| Crystal | Case | Method | Remark | Result |
|---|---|---|---|---|
| clean Ru(0001) surface | reaction [C6H15O3Si]* + Hf(OtBu)4 → OtBu* + [C6H15O3Si]Hf(OtBu)3* (Hf(OtBu)4 = tetrakis(tert-butoxo)hafnium) at a full inhibitor layer of trimethoxy(propyl)silane (bound by Si(nPr)(OMe)3 → SiC6H15O3* + ½ H2; 1.9 per nm²), less one molecule per cell,, 1.57 nm² supercell, gas pressure 10 Pa | transition-state theory on r2SCAN+rVV10 | not checked against measurements; an unconfirmed saddle; other bonds change too; with estimated vibrations | log₁₀ of the net reaction rate per surface site (s⁻¹) at 150 °C, side reactions ignored -16.9; log₁₀ of the net reaction rate per surface site (s⁻¹) at 250 °C, side reactions ignored -14.7; log₁₀ of the net reaction rate per surface site (s⁻¹) at 350 °C, side reactions ignored -13.2 |
| bare Cu(111) | reaction Hf(NEtMe)4 → Hf(NEtMe)3* + NEtMe* (Hf(NEtMe)4 = tetrakis(ethylmethylamido)hafnium) at a full inhibitor layer of acetic acid (bound by AcOH → C2H3O2* + ½ H2; 6.7 per nm²), less one molecule per cell,, 1.48 nm² cell, gas at 10 Pa | transition-state theory on optB88-vdW//r2SCAN+rVV10 | not checked against measurements; the inhibitors move aside, over an unknown barrier; with estimated vibrations | log₁₀ of the net reaction rate per surface site (s⁻¹) at 150 °C, side reactions ignored -10.3; log₁₀ of the net reaction rate per surface site (s⁻¹) at 250 °C, side reactions ignored -9.5; log₁₀ of the net reaction rate per surface site (s⁻¹) at 350 °C, side reactions ignored -8.8 |
| methylated amorphous SiO2 (a model of SiOCH), with 2.8 Si-CH3 and 1.4 OH per nm² | reaction [C4H9O3P]H* + MoO2Cl2 → [C4H9O3P]MoO2Cl* + HCl at a full inhibitor layer of butylphosphonic acid (bound by BuPO3H2 + OH* → PC4H10O3* + H2O; 0.7 per nm²), 1.45 nm² cell, gas at 10 Pa | transition-state theory on optB88-vdW//r2SCAN+rVV10 | not checked against measurements; from a constrained structure, not a true saddle; one patch of a glass that a learned potential made; the constraint may raise the top; the slab may have a lower form; with estimated vibrations | log₁₀ of the net reaction rate per surface site (s⁻¹) at 250 °C, side reactions ignored 3.1; log₁₀ of the net reaction rate per surface site (s⁻¹) at 400 °C, side reactions ignored 2.4; log₁₀ of the net reaction rate per surface site (s⁻¹) at 550 °C, side reactions ignored 2.0 |
| amorphous HfO2 with 6.7 OH per nm² | reaction Hf(NMe2)4 → HfC8H24N4(H)* (in which the surface's O-H bond parts, with what it took from the surface in brackets; Hf(NMe2)4 = tetrakis(dimethylamido)hafnium) at a full inhibitor layer of bis(dimethylamino)dimethylsilane (bound by SiMe2(NMe2)2 + H* → SiC4H12N* + C2H7N; 1.7 per nm²), 1.19 nm² cell, gas at 10 Pa | transition-state theory on rev-vdW-DF2//r2SCAN+rVV10 | not checked against measurements; a product has no bond to the surface, and might desorb; one patch of a glass that a learned potential made; the product can fall back, so it assumes a further step that takes 1 s; with estimated vibrations | log₁₀ of the net reaction rate per surface site (s⁻¹) at 150 °C, side reactions ignored -21.6; log₁₀ of the net reaction rate per surface site (s⁻¹) at 250 °C, side reactions ignored -21.5; log₁₀ of the net reaction rate per surface site (s⁻¹) at 350 °C, side reactions ignored -21.4 |
| hydroxylated m-ZrO2(-111) with 4.5 bridging OH/nm² | reaction O-H* + MoCl5 → O-MoCl4* + HCl at a full inhibitor layer of (dimethylamino)trimethylsilane (bound by SiMe3(NMe2) + H* → SiC3H9* + C2H7N; 3.0 per nm²), less one molecule per cell,, 1.33 nm² supercell, gas pressure 10 Pa | transition-state theory on HSE06-D3(BJ)//r2SCAN+rVV10 | not checked against measurements; from a constrained structure, not a true saddle; with estimated vibrations | log₁₀ of the net reaction rate per surface site (s⁻¹) at 250 °C, side reactions ignored 4.1; log₁₀ of the net reaction rate per surface site (s⁻¹) at 400 °C, side reactions ignored 4.1; log₁₀ of the net reaction rate per surface site (s⁻¹) at 550 °C, side reactions ignored 4.0 |
| 4H-SiC(0001), with one H on each top Si atom | reaction Si-H* + SiMe3(NMe2) → Si-NMe2* + SiHMe3 (SiMe3(NMe2) = (dimethylamino)trimethylsilane), 0.98 nm² cell, gas at 10 Pa | transition-state theory on HSE06-D3(BJ)//r2SCAN+rVV10 | r2SCAN+rVV10 missed its lab check on sticking probabilities; on the hexagonally stacked one of this polytype's two terraces; with estimated vibrations | log₁₀ of the net reaction rate per surface site (s⁻¹) at 150 °C, side reactions ignored -36.2; log₁₀ of the net reaction rate per surface site (s⁻¹) at 250 °C, side reactions ignored -29.8; log₁₀ of the net reaction rate per surface site (s⁻¹) at 350 °C, side reactions ignored -25.4; log₁₀ of the net reaction rate per surface site (s⁻¹) at 450 °C, side reactions ignored -22.2 |
| clean W(110) surface | reaction MoCp2H2 → MoH(C5H5)2* + H* (MoCp2H2 = bis(cyclopentadienyl)dihydridomolybdenum) at a full inhibitor layer of aniline (bound by aniline → C6H6N* + ½ H2; 2.0 per nm²), 1.48 nm² supercell, gas pressure 10 Pa | transition-state theory on rev-vdW-DF2//r2SCAN+rVV10 | not checked against measurements; a spectator ligand has slipped on or left its metal; assumes that the H is carried off; from a constrained structure, not a true saddle; with estimated vibrations | log₁₀ of the net reaction rate per surface site (s⁻¹) at 150 °C, side reactions ignored -3.2; log₁₀ of the net reaction rate per surface site (s⁻¹) at 250 °C, side reactions ignored -2.0; log₁₀ of the net reaction rate per surface site (s⁻¹) at 350 °C, side reactions ignored -1.8 |
| amorphous Al2O3 surface bearing 7.2 OH groups per nm² | reaction O-H* + AlMe2(OiPr) → O-AlMe(OiPr)* + CH4 (AlMe2(OiPr) = isopropoxodimethylaluminium) at a full inhibitor layer of acetylacetone (enol) (bound by Hacac + OH* → C5H7O2* + H2O; 3.6 per nm²), 1.11 nm² supercell, gas pressure 10 Pa | transition-state theory on ωB97M-V//r2SCAN+rVV10 | not checked against measurements; one patch of a glass that a learned potential made; the slab has a lower form; with estimated vibrations | log₁₀ of the net reaction rate per surface site (s⁻¹) at 150 °C, side reactions ignored -7.4; log₁₀ of the net reaction rate per surface site (s⁻¹) at 250 °C, side reactions ignored -5.0; log₁₀ of the net reaction rate per surface site (s⁻¹) at 350 °C, side reactions ignored -4.9 |
| amorphous Si3N4 with 4.3 NH2 and 4.3 NH per 100 Å² of surface | reaction N-H* + Ru(EtCp)(dmpd) → N-Ru(EtCp)* + Hdmpd (Ru(EtCp)(dmpd) = (2,4-dimethylpentadienyl)(ethylcyclopentadienyl)ruthenium) at a full inhibitor layer of butanal (bound by butanal → C4H8O*; 0.9 per nm²), 1.16 nm² supercell, gas pressure 10 Pa | transition-state theory on optB88-vdW//r2SCAN+rVV10 | not checked against measurements; crowded by its periodic images; from a constrained structure, not a true saddle; its edge-sharing tetrahedra may be unusually reactive; one patch of a glass that a learned potential made; the slab has a lower form; with estimated vibrations | log₁₀ of the net reaction rate per surface site (s⁻¹) at 150 °C, side reactions ignored -3.8; log₁₀ of the net reaction rate per surface site (s⁻¹) at 250 °C, side reactions ignored -3.1; log₁₀ of the net reaction rate per surface site (s⁻¹) at 350 °C, side reactions ignored -2.7 |
| bare Mo(110) | reaction [C5H14NSi]* + HfCl4 → Cl* + [C5H14NSi]HfCl3* at a full inhibitor layer of (dimethylamino)trimethylsilane (bound by SiMe3(NMe2) → SiC5H14N* + ½ H2; 2.0 per nm²), 1.54 nm² cell, gas at 10 Pa | transition-state theory on r2SCAN+rVV10 | not checked against measurements; the product can fall back, so it assumes a further step that takes 1 s; with estimated vibrations | log₁₀ of the net reaction rate per surface site (s⁻¹) at 150 °C, side reactions ignored -14.0; log₁₀ of the net reaction rate per surface site (s⁻¹) at 250 °C, side reactions ignored -13.9; log₁₀ of the net reaction rate per surface site (s⁻¹) at 350 °C, side reactions ignored -13.7 |
| TiN (100), bare | reaction MoCl5 → MoCl4* + Cl* at a full inhibitor layer of thiophene (bound by thiophene → C4H3S* + ½ H2; 3.9 per nm²), 1.78 nm² supercell, gas pressure 10 Pa | transition-state theory on rev-vdW-DF2//r2SCAN+rVV10 | not checked against measurements; no saddle was found; the product can fall back, so it assumes a further step that takes 1 s; the products lie above the transition state; with estimated vibrations | log₁₀ of the net reaction rate per surface site (s⁻¹) at 250 °C, side reactions ignored -7.0; log₁₀ of the net reaction rate per surface site (s⁻¹) at 400 °C, side reactions ignored -5.6; log₁₀ of the net reaction rate per surface site (s⁻¹) at 550 °C, side reactions ignored -7.0 |
| OH-terminated wurtzite ZnO(0001) with a bridging hydroxyl density of 5.6 nm⁻² | reaction MoO2Cl2 → MoO2Cl* + Cl*, 1.08 nm² supercell, gas pressure 10 Pa | transition-state theory on rev-vdW-DF2//r2SCAN+rVV10 | this method missed its lab check on sticking probabilities; a higher saddle may lie on the way; a lower path may exist; includes a rearrangement of the surface; other bonds change too; the polar slab has an unscreened field; the product can fall back, so it assumes a further step that takes 1 s | log₁₀ of the net reaction rate per surface site (s⁻¹) at 150 °C, side reactions ignored 0.3; log₁₀ of the net reaction rate per surface site (s⁻¹) at 250 °C, side reactions ignored 0.3; log₁₀ of the net reaction rate per surface site (s⁻¹) at 350 °C, side reactions ignored 0.3; log₁₀ of the net reaction rate per surface site (s⁻¹) at 450 °C, side reactions ignored 0.3 |
| clean C54-TiSi2(001) | reaction Ru(tmm)(CO)3 → Ru(tmm)(CO)2* + CO* (Ru(tmm)(CO)3 = tricarbonyl(trimethylenemethane)ruthenium) at a full inhibitor layer of aniline (bound by aniline → C6H6N* + H*; 4.5 per nm²), less one molecule per cell,, 1.57 nm² supercell, gas pressure 10 Pa | transition-state theory on optB88-vdW//r2SCAN+rVV10 | not checked against measurements; a spectator ligand has slipped on or left its metal; from a constrained structure, not a true saddle; other bonds change too; the inhibitors move aside, over an unknown barrier; the product can fall back, so it assumes a further step that takes 1 s; the slab has a lower form; the top may be a constrained point on the way into the layer; with estimated vibrations | log₁₀ of the net reaction rate per surface site (s⁻¹) at 150 °C, side reactions ignored -21.1; log₁₀ of the net reaction rate per surface site (s⁻¹) at 250 °C, side reactions ignored -20.0; log₁₀ of the net reaction rate per surface site (s⁻¹) at 350 °C, side reactions ignored -19.2 |
| amorphous TiO2 surface bearing 4.1 OH groups per nm² | reaction [C4H10O3P]H* + HfCl4 → [C4H10O3P]HfCl3* + HCl at a full inhibitor layer of butylphosphonic acid (bound by BuPO3H2 + OH* → PC4H10O3* + H2O; 3.4 per nm²), 1.46 nm² supercell, gas pressure 10 Pa | transition-state theory on optB88-vdW//r2SCAN+rVV10 | not checked against measurements; an unconfirmed saddle; one patch of a glass that a learned potential made; with estimated vibrations | log₁₀ of the net reaction rate per surface site (s⁻¹) at 150 °C, side reactions ignored 2.8; log₁₀ of the net reaction rate per surface site (s⁻¹) at 250 °C, side reactions ignored 4.0; log₁₀ of the net reaction rate per surface site (s⁻¹) at 350 °C, side reactions ignored 4.1 |
| amorphous Ta2O5 surface bearing 4.7 OH groups per nm² | reaction O-H* + Hf(NMe2)4 → O-Hf(NMe2)3* + HNMe2 (Hf(NMe2)4 = tetrakis(dimethylamido)hafnium) at a full inhibitor layer of acetic acid (bound by AcOH + OH* → C2H3O2* + H2O; 3.9 per nm²), less one molecule per cell,, 1.27 nm² supercell, gas pressure 10 Pa | transition-state theory on optB88-vdW//r2SCAN+rVV10 | not checked against measurements; from a constrained structure, not a true saddle; one patch of a glass that a learned potential made; the separated products may be too high; the slab has a lower form; with estimated vibrations | log₁₀ of the net reaction rate per surface site (s⁻¹) at 150 °C, side reactions ignored 4.1; log₁₀ of the net reaction rate per surface site (s⁻¹) at 250 °C, side reactions ignored 4.1; log₁₀ of the net reaction rate per surface site (s⁻¹) at 350 °C, side reactions ignored 4.0 |
| clean Co(0001) surface | reaction HfCp(NMe2)3 → Hf(NMe2)3* + C5H5* (HfCp(NMe2)3 = (cyclopentadienyl)tris(dimethylamido)hafnium), 0.84 nm² supercell, gas pressure 10 Pa | transition-state theory on rev-vdW-DF2//r2SCAN+rVV10 | this method missed its lab check on sticking probabilities; crowded by its periodic images; from a constrained structure, not a true saddle; with estimated vibrations | log₁₀ of the net reaction rate per surface site (s⁻¹) at 150 °C, side reactions ignored 4.1; log₁₀ of the net reaction rate per surface site (s⁻¹) at 250 °C, side reactions ignored 4.1; log₁₀ of the net reaction rate per surface site (s⁻¹) at 350 °C, side reactions ignored 4.0; log₁₀ of the net reaction rate per surface site (s⁻¹) at 450 °C, side reactions ignored 2.5 |
| amorphous MoO3 with 4.1 OH per nm² (a model of molybdenum's native oxide) | reaction O-H* + MoCl5 → O-MoCl4* + HCl at a full inhibitor layer of ethanol (bound by EtOH + OH* → C2H5O* + H2O; 3.4 per nm²), less one molecule per cell,, 1.46 nm² cell, gas at 10 Pa | transition-state theory on r2SCAN+rVV10 | not checked against measurements; a structure isn't fully relaxed; from a constrained structure, not a true saddle; its electronic state is in doubt; one patch of a glass that a learned potential made; the separated products may be too high; the top may be a constrained point on the way into the layer; with estimated vibrations | log₁₀ of the net reaction rate per surface site (s⁻¹) at 250 °C, side reactions ignored 4.1; log₁₀ of the net reaction rate per surface site (s⁻¹) at 400 °C, side reactions ignored 4.0; log₁₀ of the net reaction rate per surface site (s⁻¹) at 550 °C, side reactions ignored 3.7 |
| Cu2O(100) with 5.6 bridging OH per nm² (a model of copper's native oxide) | reaction C4H12NOSi* + H2O → C4H13NOSi + OH* at a full inhibitor layer of bis(dimethylamino)dimethylsilane (bound by SiMe2(NMe2)2 + H* → SiC4H12N* + C2H7N; 1.4 per nm²), 1.43 nm² cell, gas at 10 Pa | transition-state theory on r2SCAN+rVV10 | this method missed its lab check on layers' densities and losses; the saddle may be that of another motion | log₁₀ of the net reaction rate per surface site (s⁻¹) at 150 °C, side reactions ignored -8.4; log₁₀ of the net reaction rate per surface site (s⁻¹) at 250 °C, side reactions ignored -6.4; log₁₀ of the net reaction rate per surface site (s⁻¹) at 350 °C, side reactions ignored -5.1; log₁₀ of the net reaction rate per surface site (s⁻¹) at 450 °C, side reactions ignored -4.1 |